First-principles data

CdGaPS (R3m), Cd vacancy / r2SCAN with HSE06 band edges (remark: further charges may be stable) / (2-/-) charge transition level above the VBM 1.15 eV / (2-/-) charge transition level below the CBM 0.98 eV
tetragonal PdS / DFT-r2SCAN / formation energy from the elements -0.47 eV/atom; vs lab value: formation enthalpy = -75 kJ/mol
AgVTeO$_{5}$ (001) surface (P2$_{1}$/c), terminated by 2 O, with V beneath, from the bulk band edges / DFT-r2SCAN / CBM depth below vacuum 4.14 eV
eta-Ti$_{3}$NiAl$_{2}$N (110) surface, Ti$_{2}$NiAl$_{2}$N-terminated, with Al beneath and, on the other side, Al-terminated, with 2 Ti beneath / DFT-r2SCAN / mean surface energy γ 2.42 J/m2 / half the trace of the mean surface stress tensor (tensile positive) 1.7 N/m
MgCd2Se2S (Cmc21), S vacancy, in the growth that favours it most / r2SCAN+rVV10 with HSE06 band edges (remark: further charges may be stable) / defect formation energy at mid-gap 1.53 eV
Cu2MgSiTe3S (#8), H at an interstitial site / DFT-HSE06 / (-/+) charge transition level above the VBM 0.49 eV / (-/+) charge transition level below the CBM 1.23 eV
4H-Ge (0001) surface, Ge-terminated, with Ge, pattern: 1 of 2 that end so beneath, from the bulk band edges / DFT-r2SCAN / CBM depth below vacuum 4.45 eV; vs lab value: Ge (cubic, Fd-3m): electron affinity = 4 eV
W$_{3}$MoS$_{8}$ (P$\bar{6}$m2), neutral molybdenum vacancy defect, molybdenum chemical potential at its upper limit / r2SCAN+rVV10 / formation enthalpy 7.37 eV